r²SCAN+rVV10 gives a free-standing Hf$_{0.5}$Zr$_{0.5}$O$_2$ slab (parent phase: polar orthorhombic Pca21, orientation: (001), cation layers: 8) (P ∥ c, alternating Hf/Zr planes, 2 H$_2$O(ads) per face and 1 H⁺ moved (P+ face → P− face) per 26 Å²) (remark: not checked against measurements) a cation interlayer relaxation Δd_7,8 vs. bulk (counted from the P+ surface) of -0.5 %.
DFT (r2SCAN) predicts that the Al atom at the [1-100]-axis symmetric tilt grain boundary on the (11-21) plane of hcp Ru (1 solute atom per 0.84 nm²) (remark: this method missed its lab check) has a segregation energy at the most stable site, relative to a substitutional site in bulk Ru (negative = favorable segregation) of -0.57 eV.
ωB97M-V//r²SCAN+rVV10 gives the reaction NH2* + BuSH → SBu* + NH3 (BuSH = butanethiol) on amorphous Si$_2$N$_2$O with surface coverages of 1.7 nm⁻² for NH$_2$, 3.4 nm⁻² for OH and 3.4 nm⁻² for NH (cell footprint 1.18 nm²) (remark: r2SCAN+rVV10 missed its lab check on barriers; its edge-sharing tetrahedra may be unusually reactive; one patch of a glass that a learned potential made; the slab has a lower form) an energy barrier with respect to the adsorbed state of 1.12 eV and an apparent activation energy relative to the separated reactants of 0.39 eV.
DFT (r2SCAN) gives an O atom (bonded to 2 Ga and 2 Zn; 3.84 Å from the defect) at an O vacancy (charge +2; the missing O was bonded to 1 In, 2 Ga and 1 Zn; nearest metals Ga at 2.1 Å, Ga at 2.2 Å, In at 2.5 Å, Zn at 2.8 Å and Ga at 3.7 Å) in amorphous InGaZnO4 of low density (5.53 g/cm³) (remark: not checked against measurements; a learned potential made the glass; without the cell's charged background, about 0.2 eV higher per unit of positive charge; with the core hole its sign may differ) an O 1s binding energy shift in the initial-state approximation, relative to the O mean in the pristine film of 0.89 eV and an initial-state O 1s core-level binding energy shift relative to the same atom in the defect-free structure of 0.08 eV.
scalar-relativistic Hartree-Fock gives a pair of neutral Si and Ni atoms in vacuum (pair energy minus the sum of the isolated-atom energies, lowest state found) (remark: not checked against measurements) a V(r = 1.1 Å) of 35.64 eV, a V(r = 1.2 Å) of 23.76 eV, a V(r = 1.3 Å) of 15.91 eV, a V(r = 1.4 Å) of 10.66 eV, a V(r = 1.5 Å) of 7.202 eV and a V(r = 1.6 Å) of 4.891 eV.
ωB97X-D3(BJ) predicts that the insertion reaction ScCl$_3$ + SiCl$_2$ → Sc(SiCl$_3$)Cl$_2$ in the gas phase has a ΔS$_r$(T = 298 K, P = 1 bar) of -161.2 J/(mol K) and a change in zero-point energy on reaction of 5.1 kJ/mol.
DFT (r2SCAN) gives interstitial N in α-Al2O3 [R-3c] (charge +3) (remark: such values missed their lab check; metastable, as the same atoms form a lower defect) an O 1s binding energy shift from the defect-free crystal in the initial-state approximation, for one atom 3.0 Å from the defect centre (lower value of 2 site types at this distance) of 1.22 eV, an initial-state O 1s core-level binding energy shift relative to the pristine crystal for an atom 3.0 Å from the defect center (higher value of 2 inequivalent site types at that distance) of 1.45 eV and an initial-state O 1s core-level shift ΔE$_B$ with respect to the perfect crystal for the atom at 3.8 Å from the defect centre of 1.47 eV.
DFT (r2SCAN) gives wurtzite GaN with Zn on 16.7% of the cation sites and Zr on 16.7% of the cation sites ((0001) film at -2% biaxial strain, one quasi-random Ga32Zn8Zr8N48 cell) (remark: not checked against measurements) a cell length a of 3.208 angstrom and a c-axis lattice parameter of 5.313 angstrom.
transition-state theory on rev-vdW-DF2//r²SCAN+rVV10 predicts that the reaction SiH2Cl2(g) → SiH2Cl* + Cl* (dissociative adsorption) at the two atoms of one dimer (bare Si and bare Si) on otherwise H-covered Si0.25Ge0.75(001)-2×1 (2.51 nm² cell) (remark: r2SCAN+rVV10 missed its lab check on barriers; one random arrangement of the alloy) has a log10(rate/s⁻¹) per free site from the gas at 1 Torr, 300 °C of 2.7, a log10(rate/s⁻¹) per free site from the gas at 1 Torr, 400 °C of 2.5, a log10(rate/s⁻¹) per free site from the gas at 1 Torr, 500 °C of 2.4, a common logarithm of the rate constant in s⁻¹ for the adsorbed reactant to cross the barrier at 300 °C of 10.5, a common logarithm of the rate constant in s⁻¹ for the adsorbed reactant to cross the barrier at 400 °C of 10.7 and a common logarithm of the rate constant in s⁻¹ for the adsorbed reactant to cross the barrier at 500 °C of 10.8.
DFT (r2SCAN) predicts that cubic YAl [Pm-3m, cubic] (r2SCAN-relaxed structure) has a specific Sharvin conductance, (001) plane of 0.322 ×10¹⁵ S/m², a specific Sharvin conductance, (110) plane of 0.330 ×10¹⁵ S/m² and a specific Sharvin conductance, (111) plane of 0.327 ×10¹⁵ S/m².
rev-vdW-DF2 gives the reaction iPr-amd* → CH3CH(CH3)NC(CH3)NC(CH3)CH3* + H* on Cu(111) (iPr-amd: N,N'-diisopropylacetamidinate) (remark: this method missed its lab check) an activation energy from the adsorbed reactant of 1.07 eV.
CCSD(T)//ωB97X-D3(BJ) predicts that the gas-phase ion-pair formation e⁻ + B(NH2)3 → B(NH2)2⁺ + NH2⁻ + e⁻ (remark: not checked against measurements) has a thermodynamic threshold energy at 0 K of 10.44 eV.
transition-state theory on r²SCAN+rVV10 gives tricarbonyl(1,3-cyclohexadiene)ruthenium adsorbed on clean (111) surface of platinum (1.07 nm² supercell, gas pressure 10 Pa) (remark: its electronic state is in doubt; the adsorbed molecule has a nearly broken bond) a common logarithm of the fraction of sites occupied by the intact molecule at equilibrium at 250 °C, disregarding reactions of 0.0.
RPBE gives interstitial F at the coincidence interface of B20 CoSi(001) with Ta-terminated WC-type TaN(0001) (1 solute per 1.54 nm², 8:21 surface unit cell match, twist angle 0°, TaN strain -0.5% and -1.5%) (remark: the same calculation in r2SCAN missed its lab check; an idealized interface, with no sites tried inside the TaN; the interface was relaxed in a higher electronic state; the host has moments that may be an artifact; the conductor would break within itself first) a change in ideal work of separation per segregant atom, Rice-Wang thermodynamic model, segregant on the CoSi fracture surface (negative if embrittling) of -2.52 eV.
rev-vdW-DF2 gives the dissociation step Al(N(CH$_3$)$_2$)3Br(ad) → Al(N(CH$_3$)$_2$)3(ad) + Br(ad) on the Al-terminated γ-TiAl(110) slab (remark: this method puts whole depositions too far uphill) a reaction energy with each species adsorbed separately of 0.00 eV.
DFT (r2SCAN) gives the 12 O atoms (those within 4 Å of the defect) at an O vacancy (charge +2; the missing O was bonded to 1 Ga and 3 Zn; nearest metals Zn at 1.9 Å, Zn at 2.4 Å, Ga at 2.8 Å, Zn at 3.0 Å and Zn at 3.1 Å) in amorphous mixed oxide of indium, gallium and zinc in the atomic proportions 1:3:6 (remark: not checked against measurements; a learned potential made the glass; without the cell's charged background, about 0.2 eV higher per unit of positive charge) an average defect-induced change in the initial-state O 1s binding energy of the same atoms of 0.15 eV.